{"formula": "amorphous In2O3", "case": "metal with a share of the trapped electrons at interstitial H (charge -1; with two electrons trapped on metals)", "xc": "HSE06 on r²SCAN geometries", "remark": "such values missed their lab check, which had only other elements; a learned potential made the glass; most sites may ionize in a larger cell; some sites aren't minima in HSE06; most sites include a lasting rearrangement of the glass; most sites are probably less stable than at charge +1", "mean absolute ¹¹⁵In NQCC (C_Q) for the 12 sites with 5 O in the first coordination shell [MHz]": 193}
{"formula": "amorphous indium-gallium oxide (1:1 In:Ga)", "case": "Ga atom (bonded to 5 O; 3.86 Å from the defect) at interstitial H (charge -1; as H on metal; nearest metals In at 1.8 Å, In at 2.1 Å, Ga at 2.7 Å, In at 3.2 Å and Ga at 3.4 Å)", "xc": "r²SCAN", "remark": "not checked against measurements; a learned potential made the glass; usually not the lowest form at this charge; includes a lasting rearrangement of the glass; without the cell's charged background, about 0.2 eV higher per unit of positive charge; with the core hole its sign may differ", "Ga 1s BE shift (initial state only) vs. mean Ga BE of the defect-free film [eV]": 0.44, "defect-induced initial-state shift in the Ga 1s binding energy of the same atom [eV]": 0.30}
{"formula": "reaction Rh(MeCp)(chd)* + O* → Rh(cyclo[CH2CHCHCHCHCH])(MeCp)* + OH* on Rh(100)", "case": "chd: 1,3-cyclohexadiene", "xc": "harmonic transition-state theory on rev-vdW-DF2", "remark": "this method missed its lab check on barriers; an adsorbed state has a lower form, perhaps behind a barrier; a lower minimum lies just before the saddle", "log₁₀(k1/s⁻¹), forward step, per site with θ = 1 for each adsorbed reactant, T = 200 °C": 13.0, "log₁₀(k1/s⁻¹), forward step, per site with θ = 1 for each adsorbed reactant, T = 300 °C": 13.1, "log₁₀(k1/s⁻¹), forward step, per site with θ = 1 for each adsorbed reactant, T = 400 °C": 13.1}
{"formula": "h-boron nitride", "sg": "P6_3/mmc", "case": "antisite boron on the nitrogen sublattice, at the measured lattice, charge +1, spin 1/2, about C1 symmetry, nucleus: B with 2 N at 1.41 to 1.44 Å and 1 B at 1.71 Å, 1.71 Å from the atom with the most spin", "xc": "HSE06", "remark": "the state is in doubt; in a test radical the isotropic part was over 25% off the all-electron value", "smallest-magnitude ¹¹B A-tensor principal component [MHz]": 64.7, "intermediate-magnitude principal value of the ¹¹B hyperfine tensor [MHz]": 65.5, "largest-magnitude principal value of the ¹¹B hyperfine tensor [MHz]": 104, "part of the ¹¹B hyperfine constant a_iso due to core-electron spin polarization [MHz]": -12.7}